With DFT-r2SCAN, we obtain for interstitial O near the interface of amorphous SiO2 on amorphous InGaZnO4 (model 2) (4.0 Å into the amorphous InGaZnO4 from interface 2, bonded to 2 In + 1 Zn at charge +2, bonded to 2 In + 1 Zn at charge -2) (remark: one site in one model; the glass itself may hold the carrier; the defect moves or rebonds away from this site; the same calculation in HSE06 missed its lab check) a transition level above valence band of amorphous InGaZnO4 (+1/0) of 0.26 eV.
With HISS, we obtain for a Ga vacancy with added 3 H near the interface of amorphous Al2O3 on amorphous InGaZnO4 (2.2 Å into the amorphous InGaZnO4 from interface 1) (remark: one site in one model; includes a wider rearrangement of the stack; an unsure charge correction; the same calculation in HSE06 missed its lab check) a transition level above valence band of amorphous InGaZnO4 (+4/+3) of 1.10 eV.